Compound & Space group & System & Method & Al–Al interatomic distance (most energetically favourable geometry identified) [Å] \\
\hline
NiSi & Pnma & Al-Al pair (Al on Si's site), MnP type structure, 96-site supercell & r²SCAN & 2.98 \\